First-principles data

formula & symmetry & case & experimental value & method & remark & result \\
\hline
(11-20) layered LiRhO$_{2}$ surface & R-3m, #166 & 7.6-Å-thick slab & - & HSE06 hybrid DFT & - & theoretical E$_{gap}$ 0.79 eV \\
Mn$_{2}$ZrWO$_{8}$ & Cmmm, #65 & - & - & GAM & not the ground state; doubtful: it includes the strain energy of another functional's geometry & formation energy per atom -1.86 eV atom⁻¹ \\
Ca$_{3}$Au$_{9}$Sn$_{2}$ & C2/m, #12 & substitutional zirconium on the calcium site (18-fold site), 1/6 substitution & - & GGA-PBEsol & - & density of states within about 0.4 eV of the Fermi energy 0.410 states/eV per atom \\
PtSe$_{2}$ & R-3m, #166 & - & PtSe2 (1T, P-3m1): band gap = 0.62 eV (film, bilayer, scanning tunneling spectroscopy) & MS-PBEl & - & theoretical E$_{gap}$ 0.63 eV \\
TaCuZn2 & P4mm & Li substituting for Zn (next to 4 Ta and 8 Zn), 1 in 16 & - & GGA-PBEsol & - & ΔE$_{sub}$ 0.40 eV \\
KScTe$_{4}$ & P4/nbm, #125 & - & - & HSE06 hybrid DFT & - & formation energy per atom -0.96 eV atom⁻¹ \\
ZnAl$_{4}$As$_{4}$Se & R3m, #160 & - & - & DFT-LDA & - & reciprocal of the direction-averaged inverse hole effective mass 0.272 mₑ \\
(100) ZrTiAg surface & P4/nmm, #129 & 10.4-Å-thick slab & - & PBEsol+DMFT & - & largest lasting magnetic moment of any d shell in the paramagnetic regime 0.546 μB; largest instantaneous d-electron local moment 1.763 μB; quasiparticle mass enhancement factor m*/m$_{b}$ 1.188 \\
(0001) VAu$_{3}$ surface & P6$_{3}$/mmc, #194 & 9.2-Å-thick slab & - & r2SCAN meta-GGA & not the ground state & WF 4.71 eV \\
InAlSe2 & Cc & - & - & GGA-PBEsol & - & lowest optical-branch frequency at the BZ center (negative for an imaginary mode) 36.86 1/cm \\
Fe$_{9}$Co$_{2}$Pt & P4/mmm, #123 & neutral platinum-on-iron antisite (next to 4 Co and 10 Fe), supercell size: 24 atoms & - & HSEsol & - & density of states within about 0.4 eV of the Fermi energy 0.318 states/eV per atom; spin polarization ratio near the Fermi energy -32.10 %; net magnetic moment of the simulation cell (spin only) 59.28 μB; maximum local spin moment 3.213 μB \\
CaAu$_{6}$Zn$_{6}$ & C2/m, #12 & neutral gold vacancy (site 1 of 3), 26-atom cell, chemical potentials of the pure elements & - & HSE06 hybrid DFT & doubtful: it includes the strain energy of another functional's geometry & E$_{form}$ 0.98 eV \\
SrPt2ZnIn & I-4m2 & neutral Pt vacancy, 25-atom cell & - & HSE06 hybrid DFT & - & density of states within about 0.4 eV of the Fermi energy 0.370 states/eV per atom \\
MgRu$_{6}$As$_{4}$ & P-6m2, #187 & - & - & HSE03 & - & density of states within about 0.4 eV of the Fermi energy 0.414 states/eV per atom \\
(110) Ru$_{2}$AlSi surface & P4/mmm, #123 & 6.2-Å-thick slab & - & rVV10 & doubtful: it includes the strain energy of another functional's geometry & specific surface energy 2.16 J/m2 \\
Mg4In4Ga & Cm & - & - & DFT-LDA & doubtful: it includes the strain energy of another functional's geometry & excess enthalpy over a mechanical mixture of I4/mmm Mg$_{8}$Ga and I4/mmm In$_{8}$Ga -87.49 meV atom⁻¹ \\
PtAu$_{2}$ & I4/mmm, #139 & neutral platinum interstitial, supercell size: 27 atoms & - & r²SCAN+SOC & doubtful & density of states within about 0.4 eV of the Fermi energy 0.503 states/eV per atom \\
(10-10) Hf$_{6}$GaBi$_{2}$ surface & P-62m, #189 & 6.6-Å-thick slab & - & GGA-PBEsol & - & density of states within about 0.2 eV of the Fermi energy 1.139 states/eV per atom \\
ScHfP$_{2}$ & I4$_{1}$/amd, #141 & substitutional yttrium on the hafnium site, 1/8 substitution & - & MS-PBEl & doubtful: it includes the strain energy of another functional's geometry & ΔE$_{sub}$ -0.83 eV \\
(110) MgY$_{2}$S$_{3}$ surface & I4/mmm, #139 & 10.7-Å-thick slab & - & r2SCAN meta-GGA & - & average nearest-neighbor distance 2.601 Å; z$_{max}$ − z$_{min}$ of the slab's atomic positions 8.540 Å; minimum nearest-neighbour distance 2.496 Å \\
Ca2GeP2 & Cmc21 & (100) surface, 3.8 Å film & - & r2SCAN meta-GGA & - & average nearest-neighbor distance 2.575 Å; z$_{max}$ − z$_{min}$ of the slab's atomic positions 4.173 Å; minimum nearest-neighbour distance 2.435 Å \\
wurtzite InAs & - & substitutional chromium on the indium site, 1/18 substitution & - & GGA-PBEsol & doubtful: the moment doesn't fit the electron count, so bands are partly filled on this k-mesh & theoretical HOMO-LUMO energy gap ΔE$_{HL}$ 0.000 eV \\
TaNbCo & Fmmm, #69 & substitutional iridium on the cobalt site, 1/12 substitution & - & r2SCAN meta-GGA & - & ΔE$_{sub}$ -0.91 eV \\
MoP2 & Cmc21 & - & - & N12-SX & - & density of states within about 0.4 eV of the Fermi energy 0.126 states/eV per atom \\
Hf$_{3}$NbS$_{8}$ & P-3m1, #164 & - & - & DFT-LDA & - & density of states within about 0.4 eV of the Fermi energy 0.244 states/eV per atom \\
(001) Mn$_{2}$Pt$_{6}$Ni surface & Fmmm, #69 & 5.8-Å-thick slab & - & r2SCAN meta-GGA & not the ground state & WF 5.03 eV \\
U$_{4}$Re$_{7}$Si$_{6}$ & Im-3m, #229 & neutral silicon interstitial, supercell size: 34 atoms & - & r²SCAN+D3(BJ) & - & density of states within about 0.4 eV of the Fermi energy 0.792 states/eV per atom \\
HgAsP & R3m, #160 & substitutional selenium on the phosphorus site, 1/16 substitution & - & HSE06 hybrid DFT & doubtful: it includes the strain energy of another functional's geometry & ΔE$_{sub}$ 2.01 eV \\
CaGa4O7 & C2/c & Rh substituting for Ga (site 2 of 2), 1 in 8 & - & MS-PBEl & doubtful & theoretical largest E$_{g}$ near the Fermi energy 1.054 eV \\
KNa$_{2}$YCl$_{6}$ & R3, #146 & neutral yttrium-on-sodium antisite (site 2 of 2), 30-atom cell, chemical potentials of the pure elements & - & r²SCAN+D3(BJ) & - & E$_{form}$ 2.20 eV \\
tsumoite (BiTe) & - & substitutional strontium on the bismuth site (site 3 of 3), 1/18 substitution & - & rev-vdW-DF2 & doubtful: the moment doesn't fit the electron count, so bands are partly filled on this k-mesh & net magnetic moment of the simulation cell (spin only) 0.557 μB; maximum local spin moment 0.055 μB \\
MnPt2Ag & P2/m & Cu substituting for Pt, 1 in 16 & - & HSE06 hybrid DFT & - & density of states within about 0.4 eV of the Fermi energy 0.315 states/eV per atom; net magnetic moment of the simulation cell (spin only) 0.000 μB; maximum local spin moment 4.382 μB \\